Computed values

one Ni atom on free-standing monolayer 1H-MoSe2 with two Se vacancies, one in each face and as close as they can be
functional: HSE06+rVV10 on r²SCAN+rVV10 geometries
remark: the same calculation in r2SCAN+rVV10 missed its lab check
binding energy at the most stable site, relative to the free atom (positive = bound): 3.19 eV
energy relative to an adatom on the pristine sheet at its deepest site: -1.21 eV

Ti interstitial inside the layer of free-standing monolayer 2H-WS2
functional: r²SCAN+rVV10
remark: the same atoms are lower as another defect; not checked against measurements
binding energy of the free neutral atom to the sheet (positive if bound): 0.65 eV

β-carborundum, Re-on-C substitution (Re_C)
functional: r²SCAN with HSE06 band edges
remark: a further charge may be stable
most positive thermodynamically stable charge state: 3 e
q_min (lowest stable charge state): 0.00 e

monoclinic ZrO2 (P21/c), interstitial N, charge 0, spin 1/2, about C1 symmetry, nucleus: Zr with 7 O at 2.05 to 2.35 Å and 1 N at 2.74 Å, 2.74 Å from the atom with the most spin
functional: DFT-HSE06
remark: this charge is never the stable one
⁹¹Zr quadrupole coupling constant C_Q: -40.9 MHz
asymmetry parameter η: 0.58
spin-up minus spin-down electron count in the atom's Voronoi cell: 0.003 electrons
N_s↑ − N_s↓ in the atom's PAW sphere: -0.001 electrons
d contribution to the site's PAW-sphere spin magnetisation: 0.001 electrons
f-orbital spin population in the atom's PAW sphere: 0.001 electrons

gaseous SiMeEt, name: ethyl(methyl)silicon
functional: ωB97M-V//ωB97X-D3(BJ)
spin multiplicity of the ground state: 1

reaction Al(CH3CH(CH2)CH3)2Cl* → Al(CH3CH(CH2)CH3)Cl* + CH3CH(CH2)CH3* on Al-terminated θ-CuAl2(001)
functional: harmonic transition-state theory on rev-vdW-DF2
remark: this method missed its lab check on barriers
200 °C forward rate constant, log10(k/s⁻¹): 6.9
300 °C forward rate constant, log10(k/s⁻¹): 7.8
400 °C forward rate constant, log10(k/s⁻¹): 8.5
log10(k_rev/s⁻¹) at 300 °C, per site at unit coverages: 6.8
log10 of the reactive uptake coefficient per gas-surface collision at T = 300 °C: 0.0

a-Si3N4 with 4.3 NH2/nm² and 4.3 NH/nm², reaction [C2H3O2]* + Ru(EtCp)(dmpd) → dmpd* + [C2H3O2]Ru(EtCp) (Ru(EtCp)(dmpd) = (2,4-dimethylpentadienyl)(ethylcyclopentadienyl)ruthenium) at a full inhibitor layer of acetic acid (bound by AcOH + NH2* → C2H3O2* + NH3; 4.3 per nm²), 1.16 nm² cell, gas at 10 Pa
functional: transition-state theory on rev-vdW-DF2//r²SCAN+rVV10
remark: not checked against measurements; from a constrained structure, not a true saddle; its edge-sharing tetrahedra may be unusually reactive; one patch of a glass that a learned potential made; the slab has a lower form; with estimated vibrations
lg(k/s⁻¹) for the reaction starting from the adsorbed state, 250 °C: -40.4

amorphous gallium zinc oxide with an atomic Ga:Zn ratio of 1:5, O atom (neighbours Zn at 1.83 Å (which has 4 O), Zn at 1.90 Å (4 O), Zn at 1.90 Å (4 O); 3.15 Å from the defect) at an O vacancy (charge 0; the missing O was bonded to 4 Zn; nearest metals Zn at 1.4 Å, Zn at 1.9 Å, Zn at 1.9 Å, Ga at 3.3 Å and Zn at 3.5 Å)
functional: HSE06 ΔSCF on r²SCAN geometries
remark: not checked against measurements; a learned potential made the glass
E_B(O 1s) − ⟨E_B(O 1s, defect-free film)⟩: -0.90 eV

gaseous TeMe(SMe)
functional: PBE0-D3(BJ)
permanent dipole moment: 1.85 D
energy of the highest-lying occupied molecular orbital: -6.14 eV
computed H-L gap: 4.94 eV
zero-point vibrational energy: 198.1 kJ/mol
S⦵(298 K): 364 J/(mol K)
wavenumber of the strongest IR-active mode in the harmonic approximation: 3056 cm^-1

a-SiO2 slab with 4.1 surface OH per nm², reaction O-H* + Si2H6 → O-SiH2(SiH3)* + H2, 1.45 nm² cell, gas at 10 Pa
functional: transition-state theory on ωB97M-V//r²SCAN+rVV10
remark: not checked against measurements; one patch of a glass that a learned potential made; the slab has a lower form
log10 of the desorption rate constant of the gaseous product in s⁻¹ at 250 °C: 12.4

isolated neutral Zn–Lu atom pair, lowest electronic state found, spin-unrestricted
functional: scalar-relativistic r²SCAN
⟨S²⟩ at 0.8 Å: 3.76
⟨S²⟩ at 0.9 Å: 3.76
⟨S²⟩ at 1 Å: 3.77
⟨S²⟩ at 1.1 Å: 3.77
⟨S²⟩ at 1.2 Å: 3.76
⟨S²⟩ at 1.3 Å: 3.76

CH3NH on Ni(111)
functional: RPBE//rev-vdW-DF2
remark: the same calculation in rev-vdW-DF2 missed its lab check
reaction energy to form it from the gases CH4, NH3 and H2: 1.34 eV

reduced-density amorphous InGaZnO4 (ρ = 5.53 g cm⁻³), In atom (bonded to 6 O; 3.86 Å from the defect) at interstitial H (charge +1; as a hydroxyl; nearest metals Ga at 2.4 Å, Ga at 2.5 Å, In at 2.7 Å, Ga at 2.8 Å and In at 3.5 Å)
functional: HSE06 on r²SCAN geometries
remark: such values missed their lab check, which had only other elements; a learned potential made the glass
¹¹⁵In quadrupolar coupling constant C_Q: 166 MHz

vanadium disilicide (VSi2) (P6_222, #180), (10-11) surface plane, outer planes as cut: Si2/Si/VSi/V at depths of 0.0/0.6/1.1/1.7 Å
functional: RPBE//rev-vdW-DF2
remark: not checked against measurements
surface formation energy (at mid-range chemical potentials): 1.92 J/m^2

the reaction MoOBr3* → MoBr3* + O* on Mo(321)
functional: harmonic transition-state theory on r²SCAN+rVV10//rev-vdW-DF2
remark: the same calculation in rev-vdW-DF2 missed its lab check on barriers; further bonds break past the saddle
200 °C forward rate constant, log10(k/s⁻¹): 7.1
300 °C forward rate constant, log10(k/s⁻¹): 8.3
400 °C forward rate constant, log10(k/s⁻¹): 9.1

a-In–Ga–Zn–O with cation ratio In:Ga:Zn = 2:3:1, metal with the most spin at an O vacancy holding one H (charge 0; with one electron trapped on metals)
functional: DFT-r2SCAN
remark: not checked against measurements; a learned potential made the glass; this method's Ga and In couplings were 30 to 70% too small in two measured radicals; the isotropic part lacks core polarization; such forms are almost never the stable ones; some sites may ionize in a larger cell
isotropic ⁶⁹Ga hyperfine coupling (highest of 4 sites where that is Ga): 3378 MHz
scatter (1σ) of the isotropic ⁶⁹Ga hyperfine coupling (over 4 sites where that is Ga): 889 MHz